DFT results

[TPSS] Ba2ScBiO2Te3 (space group Cm) (remark: doubtful: it includes the strain energy of another functional's geometry): ΔH_mix relative to Ba2Bi2O2Te3 (C2/m) and Ba2Sc2O2Te3 (C2/m) = 8.848 meV per atom